Calculated properties

scalar-relativistic r2SCAN gives an isolated neutral Ti–Cu atom pair (lowest-energy state found, μ > 0 for Cu(δ+) polarity) a dipole moment μ at an interatomic distance of 1.8 Å of -1.63 D and a dipole moment μ at an interatomic distance of 2 Å of -1.55 D.
PBE0-D3(BJ) gives gaseous GeCl3(OiPr) a magnitude of the dipole moment of 2.04 D, an orbital energy of the HOMO of -8.72 eV, a theoretical E_gap (HOMO-LUMO) of 6.89 eV, a zero-point energy (ZPE) of 269.9 kJ/mol, a molar entropy under standard conditions of pressure, 298 K of 449 J/(mol K) and a calculated harmonic wavenumber of the strongest IR absorption band of 999 cm-1.
ωB97M-V without VV10//ωB97X-D3(BJ) gives gaseous c-C5HF7 (name: 1,3,3,4,4,5,5-heptafluorocyclopentene) a magnitude of the dipole moment of 2.35 D and an isotropic static electronic polarizability of 9.30 Å3.
PBE0-D3(BJ) gives gaseous ZnMeCl a magnitude of the dipole moment of 2.52 D, an orbital energy of the HOMO of -8.65 eV, a theoretical E_gap (HOMO-LUMO) of 7.90 eV, a zero-point energy (ZPE) of 96.6 kJ/mol, a molar entropy under standard conditions of pressure, 298 K of 289 J/(mol K) and a calculated harmonic wavenumber of the strongest IR absorption band of 718 cm-1.
ωB97M-V without VV10//ωB97X-D3(BJ) gives gaseous SnHBr (name: bromohydridotin) a magnitude of the dipole moment of 2.60 D.
ωB97M-V without VV10//ωB97X-D3(BJ) gives gaseous Ir(hfac)(CO) (name: carbonyl(hexafluoroacetylacetonato)iridium) a magnitude of the dipole moment of 1.18 D.
rev-vdW-DF2 gives gaseous Sn(Me)Cl3 (from the crystal with space group Pna21) a net dipole moment of 3.44 D, a lowest harmonic vibrational frequency of 64 cm-1, an average Sn-Cl bond distance of 2.336 Å and an average Sn-C bond distance of 2.139 Å.
ωB97M-V without VV10//ωB97X-D3(BJ) gives gaseous InBr3(NHMe2) (name: tribromo(dimethylamine)indium) a magnitude of the dipole moment of 6.17 D.